Computed values

Task: estimate the HSE06-D3(BJ)//r2SCAN+rVV10 result for the etch step *TiCl3 + HCl(g) → *TiCl3-Cl + H (on 1 O) (HCl splitting its H-Cl bond; once the site has reacted with 3 HCl) on clean anatase TiO2 (101) slab (lateral cell area of 1.16 nm²) (remark: not checked against measurements; other bonds change too).
Answer: ΔE of the same dissociation (separated reactants → most stable product found, not necessarily bonded as written) -0.96 eV